Calculated properties

- bimolecular gas-phase exchange Co(CH2CHCH2)(CO)3 + BH3 → CoH(CO)3 + BH2CH2CHCH2: ωB97X-D3(BJ) new Co–H bond length in the first product 1.50 Å, Mayer bond order between the newly bonded Co and H atoms in the first product 0.70, first product's Hirshfeld charge on cobalt -0.07 e, r(B–C) for the bond formed in the second product 1.57 Å, Mayer bond order of the new B-C bond in the second product 1.07, net charge on B in the second product from Hirshfeld population analysis 0.10 e
- gaseous CoH(CO)3, name: tricarbonylhydridocobalt: ωB97X-D3(BJ) cobalt–hydrogen distance 1.504 Å, Co–C distance (center to ligand) 1.790 Å, θ_min(C–Co–C) 101 °, widest angle at cobalt between two Co–C bonds 158 °, smallest carbon–cobalt–hydrogen angle 79 °, largest angle subtended at Co by C and H 180 °
- gaseous CoH(chd)⁻, quartet, anion of: (1,3-cyclohexadiene)hydridocobalt: ωB97X-D3(BJ) (remark: a ground state's spin is unsure) Co–H distance (center to ligand) 1.656 Å, shortest center-to-ligand Co-C distance 2.143 Å, longest centre–ligand distance r_max(Co–C) 2.150 Å, H-Co-chd angle 178 degrees
- gaseous CoHCl2, name: dichlorohydridocobalt: ωB97X-D3(BJ) cobalt–hydrogen distance 1.447 Å, Co–Cl distance (center to ligand) 2.080 Å, chlorine–cobalt–chlorine angle 177 °, smallest chlorine–cobalt–hydrogen angle 91 °, largest angle subtended at Co by Cl and H 92 °
- gaseous CoH(CO), name: carbonylhydridocobalt: ωB97X-D3(BJ) cobalt–hydrogen distance 1.591 Å, cobalt–carbon distance 1.843 Å, C–Co–H angle 180 °